Simulation summary

| formula | case | theory | remark | result |
|---|---|---|---|---|
| the gas-phase dissociative electron attachment e⁻ + MoF5(NiPr2) → MoF5 + NiPr2⁻ | - | B2GP-PLYP-D3(BJ)//ωB97X-D3(BJ) | not checked against measurements | thermochemical onset at 0 K 1.66 eV |
| a parallel bilayer of GaS in AbbA BccB stacking | at +2% biaxial strain, sites lettered from the bottom, anions in capitals | r²SCAN+rVV10 | not checked against measurements | valence-band maximum (VBM) aligned to the vacuum above the slab (at a fraction 0.17 of the Γ→M line) -6.083 eV; VBM weight on layer 1 from the bottom 50 %; VBM weight on layer 2 from the bottom 50 %; E_CBM(M) − E_vac (top side) -3.872 eV; CBM weight on layer 1 from the bottom 48 %; CBM weight on layer 2 from the bottom 52 % |
| P21/c HfO2 with 6.25% of the cations replaced by In, charge-balanced by O vacancies at 1.56% site concentration | clamped to the polar phase's (111) plane at -2% biaxial strain, in its own lowest orientation, one quasi-random Hf30In2O63 cell | DFT (PBEsol) | not checked against measurements; the monoclinic phase is strongly distorted | energy relative to the polar o-phase (Pca2_1) film -0.7 meV per formula unit |
| amorphous In-Ga-O with In:Ga = 2:1 | In atom (bonded to 6 O; 3.92 Å from the defect) at an O vacancy holding two H (charge 0; as two H on metals; the missing O was bonded to 2 In and 2 Ga; nearest metals In at 1.9 Å, Ga at 2.1 Å, In at 2.1 Å, Ga at 2.9 Å and Ga at 3.4 Å) | HSE06 on r²SCAN geometries | such values missed their lab check, which had only other elements; a learned potential made the glass; includes a lasting rearrangement of the glass | ¹¹⁵In quadrupolar coupling constant C_Q 219 MHz |
| wurtzite gallium nitride | vacancy–O defect pair (VN–ON), charge +1, spin 1/2, about Cs symmetry, nucleus: N with 4 Ga at 1.93 to 1.97 Å, 3.61 Å from the atom with the most spin, mean of 2 alike | r²SCAN on HSE06 geometries | in a test radical the isotropic part was over 25% off the all-electron value | ¹⁴N isotropic hyperfine coupling constant 13.8 MHz; ¹⁴N dipolar HFCC A_dip (A∥ = A_iso + 2A_dip) 1.14 MHz |
| gas-phase proton-transfer reaction Nb(CH3O)2Cl3 + CH3OH → Nb(CH3O)3Cl2 + HCl | - | ωB97X-D3(BJ) | - | molar reaction entropy ΔrS at T = 298 K and p = 1 bar -14.3 J/(mol K); zero-point energy correction to the reaction enthalpy -10.4 kJ/mol |
| chlorinated α-Al2O3(0001) (5.1 nm⁻² terminal Cl, 5.1 nm⁻² bridging OH) | reaction O-H* + WF6 → O-WF5* + HF (first ligand exchange), 1.37 nm² cell | RPBE//r²SCAN+rVV10 | not checked against measurements; includes a rearrangement of the surface | binding energy of the reactant to the surface (negative if bound) 0.85 eV |
| missing Al atom near the interface of an Al2O3 film on Al0.25Ga0.75N(0001) | 6.0 Å into the Al0.25Ga0.75N from interface 1, the Ga face, (0001), of Al0.25Ga0.75N against Al2O3, at a site bonded to 4 N, Fermi level at the VBM of Al0.25Ga0.75N, against fcc Al | r2SCAN meta-GGA | one site in one model; not checked against measurements | ΔHf (q = 0) 9.41 eV; ΔHf (q = -1) 10.52 eV; ΔHf (q = -2) 12.08 eV; ΔHf (q = -3) 14.07 eV |